Hg2PdNpO6 [C2/m, #12] / r2SCAN+U / average volume per atom 13.9 A^3/atom
Na3NpO4(OH)2·2H2O [P21/c] / r2SCAN+SOC / spin splitting of the valence band 0.00 meV / valence-band spin-splitting strength αv 0.00 eV Å / SOC-induced conduction-band spin splitting 0.00 meV / conduction-band spin-splitting coefficient α 0.00 eV Å
BiCdSe2Cl [C2/m, #12] / r2SCAN+rVV10 / ⟨V_Bader⟩(Bi) 24.8 Å3 / ⟨V_Bader⟩(Cd) 17.3 Å3 / ⟨V_Bader⟩(Se) 29.3 Å3 / ⟨V_Bader⟩(Cl) 30.6 Å3
ZrTaCo2Ir2Zn2 [P-4m2] / DFT-r2SCAN / PDOS(EF) of zirconium 4d orbitals per eV per atom of Zr 0.33 / PDOS(EF) of tantalum 5d orbitals per eV per atom of Ta 0.36 / PDOS(EF) of cobalt 3d orbitals per eV per atom of Co 0.25 / PDOS(EF) of iridium 5d orbitals per eV per atom of Ir 0.22 / PDOS(EF) of zinc 3d orbitals per eV per atom of Zn 0.009